Calculated properties

r²SCAN gives a (10-11)-oriented surface of MnNiSe₂ [P-3m1] (terminated by a half-occupied layer of Ni, with Se beneath) a theoretical energy gap at the surface of 0.00 eV. r²SCAN+rVV10 gives a (100)-oriented surface of Cd₃SeS₂ [Fdd2] (Cd₃SeS₂-terminated, with Cd₃SeS₂ beneath) a theoretical energy gap at the surface of 1.32 eV. r²SCAN+U predicts that the (110) surface of Sr2Mn2SnO8 [C2/m] (ending in O over O and Sr) has a theoretical energy gap at the surface of 1.48 eV. r²SCAN+U predicts that the (101) surface of AgFe(SO4)2 [C2/m] (ending in O over O and 2 O) has a theoretical energy gap at the surface of 1.39 eV. r²SCAN predicts that the (010) surface of RbY(SeO3)Cl2 [P-1] (ending in O over Cl) has a theoretical energy gap at the surface of 4.75 eV. r²SCAN+rVV10 gives a (001)-oriented surface of PrTeCl [P4/nmm] (terminated by a half-occupied layer of Cl, with Pr beneath) (remark: 4f levels left out) a theoretical energy gap at the surface of 0.73 eV. r²SCAN predicts that a (110)-oriented surface of PbCdK₂ [Cmcm] (K-terminated, with Pb beneath) has a theoretical energy gap at the surface of 0.12 eV. r²SCAN+U+rVV10 predicts that a (011)-oriented surface of MnSb₂F₁₂ [P-1] (F-terminated, with F and F beneath) has a theoretical energy gap at the surface of 3.33 eV.